Computed values

Q: What does r²SCAN + spin-orbit coupling give for Fe4 V1 W1 (P-3m1)?
A: The orbital moments (spins along a, W) is -0.080 μB.

Q: What does r²SCAN+rVV10 give for the interface between Sb(0001) and B-ended aluminium diboride-structured ScB2(0001)?
A: The work of adhesion (at most twice the metal's surface energy) is 0.43 J/m².

Task: estimate the r²SCAN + spin-orbit coupling result for Ga1 Mn3 Ti2 (P63/mmc).
Answer: magnetic anisotropy constant 0.14 MJ/m³ and magnetic anisotropy energy 0.026 meV per magnetic atom

Task: estimate the r²SCAN+rVV10 result for Au1 Ba1 Bi1 Te3 (P21/m).
Answer: field gradient Vzz (Au) 6.62 ×10²¹ V/m², field gradient's asymmetry (Au) 0.79, quadrupole coupling size (Au) 87.6 MHz and highest NQR line (Au) 48.1 MHz

Q: What does r2SCAN give for O4 Pt1 Ru1 (Cmmm)?
A: The Neel temperature is 177 K, the mean field temperature is 378 K, the Curie Weiss temperature is -307 K, the magnon bandwidth is 140 meV, the fastest magnon speed is 62 km/s and the slowest magnon speed is 3.3 km/s.

Task: estimate the r2SCAN result for Cu1 In5 (I4/mcm).
Answer: energy above hull 63 meV/atom

Q: What does r2SCAN give for AgHgPS4 (Pc)?
A: The field gradient Vzz (Hg) is 8.92 ×10²¹ V/m², the field gradient's asymmetry (Hg) is 0.20, the quadrupole coupling size (Hg) is 83.5 MHz and the highest NQR line (Hg) is 42.0 MHz.

Q: What does r²SCAN+rVV10 give for As1 In3 S3 (Cm)?
A: The rms displacement along one axis at 298 K (In) is 0.130 Å, the rms displacement along one axis at 298 K (As) is 0.119 Å and the rms displacement along one axis at 298 K (S) is 0.143 Å.

Task: estimate the r2SCAN result for the amorphous TiO2/InGaSb2 heterojunction (remark: a learned potential made the glass; this method failed its lab check).
Answer: insulator density 3.211 g/cm³ and insulator's optical permittivity 4.547

Task: estimate the r²SCAN + spin-orbit coupling result for F6 Fe1 Sr1 (P-1).
Answer: magnetic anisotropy constant 0.83 MJ/m³, magnetic anisotropy energy 0.52 meV per magnetic atom, magnetic anisotropy field 4.5 T, magnetic hardness parameter 2.21 and bound on the energy product 43 kJ/m³

Task: estimate the r²SCAN with HSE06 band edges result for F on the O site (F_{O}) in weberite-type Y3TaO7 (C2221) (site 8c at 0.18 0.37 0.54).
Answer: lower bound on the Huang Rhys factor (hole capture at charge 0) 21.7

Q: What does r²SCAN+rVV10 give for Fr1 K1 Po4 (P4/mmm)?
A: The daylight through a 10 nm film is 66 %.

Q: What does r2SCAN give for Ir2 Ru1 V1 (P4/mmm)?
A: The quadrupole coupling size (Ru) is 5.37 MHz, the highest NQR line (Ru) is 1.61 MHz, the field gradient Vzz (Ir) is -3.43 ×10²¹ V/m², the field gradient's asymmetry (Ir) is 0.61, the quadrupole coupling size (Ir) is 67.8 MHz and the highest NQR line (Ir) is 35.9 MHz.

Task: estimate the HSE06 + spin-orbit coupling result for GaN/In0.25Al0.625Ga0.125N grown on GaN(0001) (remark: this method failed a lab check: barrier for holes).
Answer: hole barrier from the first layer into the second 0.229 eV

Task: estimate the r²SCAN with HSE06 band edges result for Cl on the O site (Cl_{O}) in barium zincate (P3121) (in the growth that favours it most) (remark: further charges may be stable).
Answer: formation energy with Fermi level at valence band top (charge +1) -1.10 eV

Q: What does r²SCAN+rVV10 give for Au1 La1 Sn1 Te3 (P21/m)?
A: The quadrupole coupling size (Au) is 54.3 MHz and the highest NQR line (Au) is 30.4 MHz.

Task: estimate the r²SCAN+rVV10 with HSE06 band edges result for Gd on the Sr site (Gd_{Sr}) in As2 O1 Sr4 (I4/mmm) (site 4c at 0 0.5 0, in the growth that favours it most) (remark: further charges may be stable).
Answer: formation energy with Fermi level at valence band top (charge +1) -1.43 eV and formation energy with Fermi level at valence band top (charge 0) 0.40 eV

Q: What does r²SCAN with HSE06 band edges give for an O self-interstitial (O_{i}) in Cd2 O1 Se1 (I-42d)?
A: The transition level above valence band (+2/+1) is 0.10 eV.

Q: What does r2SCAN give for Ir-193 Mossbauer data on Ir1 Mg4 Rh1 Sn2 (P-6m2)?
A: The quadrupole splitting (Ir) is -0.77 mm/s, the field gradient Vzz (Ir) is -4.96 ×10²¹ V/m² and the field gradient's asymmetry (Ir) is 0.00.

Q: What does r2SCAN give for Fe1 La4 Zn3 (P4/mmm)?
A: The net magnetic moment is 0.3 μB/atom.

Task: estimate the r²SCAN+rVV10 with HSE06 band edges result for GeSb2Te4(0001) on Sr3P4(010) (remark: this method missed its lab check).
Answer: valence offset (film less substrate) 0.35 eV and conduction offset (film less substrate) -1.03 eV

Q: What does r²SCAN + spin-orbit coupling give for F12 Fr2 Li1 Mn3 (R-3)?
A: The orbital moments (spins along c, Mn) is -0.003 μB.

Task: estimate the r2SCAN result for Pd2 Pt1 (P-3m1).
Answer: spin wave stiffness 548 meV Å² and exchange stiffness 5.2 pJ/m

Task: estimate the r²SCAN with HSE06 band edges result for Mn on the Y site in Y₃ONS₂ (C2/m) (Wyckoff position 4i (0.39, 0, 0.06), at the chemical potential limit that most favours the defect).
Answer: formation energy with Fermi level at valence band top (charge +3) 0.30 eV and formation energy with Fermi level at valence band top (charge +1) 1.23 eV

Q: What does r²SCAN with HSE06 band edges give for Al on Ta's site in AlTaO4 (I41md) (in the growth that favours it most) (remark: further charges may be stable)?
A: The formation energy with Fermi level in mid gap is 0.89 eV.

Task: estimate the r²SCAN+U+rVV10 shifted to the HSE06 gap result for Cl6 Cs1 V1 Zn1 (C2).
Answer: onset of direct absorption at 10 per μm 4.64 eV

Q: What does r2SCAN give for Au-197 Mossbauer data on Au1 Ca5 Pt2 (I4/mcm)?
A: The quadrupole splitting (Au) is -1.25 mm/s, the field gradient Vzz (Au) is -11.7 ×10²¹ V/m² and the field gradient's asymmetry (Au) is 0.00.

Q: What does r²SCAN+rVV10 with HSE06 band edges give for I4/mmm Bi2O2Se(103) on R-3m GeSb2Te4(0001) (remark: this method missed its lab check)?
A: The conduction offset (film less substrate) is -0.07 eV.

Q: What does r2SCAN give for Hf2 Ir2 Mg1 (P4/mbm)?
A: The quadrupole coupling size (Hf) is 1708 MHz, the highest NQR line (Hf) is 362 MHz, the field gradient Vzz (Ir) is 7.51 ×10²¹ V/m², the field gradient's asymmetry (Ir) is 0.99, the quadrupole coupling size (Ir) is 148 MHz and the highest NQR line (Ir) is 85.3 MHz.

Q: What does r²SCAN + spin-orbit coupling give for holes in HfCuSiAs (P4/nmm) (remark: The undoped crystal's own electrons and holes change the coefficient by 10 μV/K or more up to 10²¹ per cm³ at 300 K, up to 10²¹ at 600 K and up to 10²¹ at 900 K, and the second set's often at heavier doping and lower temperature too. Those values, of which some even have their sign reversed, hang on the overlap, and on giving electrons and holes the same relaxation time. r2SCAN can close a real gap)?
A: The Seebeck coefficient at 300 K (doping 1e+18 per cm³) is -5 μV/K.

Task: estimate the r²SCAN + spin-orbit coupling result for MgFe4Pt5 (P4/mmm).
Answer: magnetic anisotropy constant 3.89 MJ/m³, magnetic anisotropy energy 0.86 meV per magnetic atom, magnetic anisotropy field 8.2 T, magnetic hardness parameter 1.86 and bound on the energy product 281 kJ/m³

Task: estimate the HSE06 + spin-orbit coupling result for holes in double perovskite Cs2NaInF6 (remark: The holes are so heavy that they may hop rather than move in bands, which the calculation assumes).
Answer: Seebeck coefficient at 600 K (doping 1e+18 per cm³) 914 μV/K, Seebeck coefficient at 600 K (doping 1e+19 per cm³) 715 μV/K, Seebeck coefficient at 600 K (doping 1e+20 per cm³) 517 μV/K and Seebeck coefficient at 600 K (doping 1e+21 per cm³) 320 μV/K